Calculated properties

A neutral Cd vacancy in Na2CdPb (F-43m) (32-atom cell, from the pure elements) was studied in PET-OMat-S (machine-learned potential), where its defect formation enthalpy ΔH_f equals 0.39 eV. Within rSCAN, neutral antisite scandium on the gallium sublattice (site 1 of 6) in Ga₆AlScO₁₂ (No. 1) (40-site supercell, all Δμ = 0 relative to the elemental phases) (remark: doubtful: it includes the strain energy of another functional's geometry) is found to have a defect formation enthalpy ΔH_f of -4.51 eV. A neutral Ge-on-Si antisite (site 3 of 3) in Si3Ge7 (R3m) (40-atom cell, Si-rich) was studied in vdW-DF2 (remark: doubtful: it includes the strain energy of another functional's geometry), where its defect formation enthalpy ΔH_f equals -0.04 eV. Within GGA-PBE, a neutral native nitrogen interstitial in ordered In₀.₅Al₀.₅N (No. 156) (36-site supercell, all Δμ = 0 relative to the elemental phases) is found to have a defect formation enthalpy ΔH_f of 2.91 eV.